DFT results

Within DFT-LDA, the (100) surface of Ni2B (space group I4/mcm) (7.5 Å film) is found to have a N(E) within ~0.2 eV of EF of 0.695 states/eV per atom.
Within GGA-PBE, the point defect Ga_Al (site 1 of 5) in InAl5P6 (space group P1, no. 1) (1/10 substitution) is found to have a length of lattice vector a of 3.934 Å, a lattice constant b of 6.467 Å, a lattice parameter c of 10.42 Å, a ⟨d⟩ from the doped site to its 4 NNs of 2.395 Å and a relative change in mean atomic volume of 0.029 %.